DFT results

According to r2SCAN+rVV10, an isolated Cr adatom at a close-packed step edge of W(110) (remark: functionals disagree on its spin; the slab's magnetism may be an artefact) has a distance to the nearest W atom (at the step's foot) of 2.63 Å, a Bader charge (at the step's foot) of 0.41 e and a magnitude of its Hirshfeld spin moment (at the step's foot) of 3.86 μB.
At the r2SCAN+rVV10 level, a single Pt adatom on unpassivated W-terminated WC(0001) shows a distance to the nearest W atom (at its lowest site) of 2.56 Å, a height above the clean surface's outermost atom (at its lowest site) of 1.92 Å, a Bader charge (at its lowest site) of -0.77 e and a magnitude of its Hirshfeld spin moment (at its lowest site) of 0.00 μB.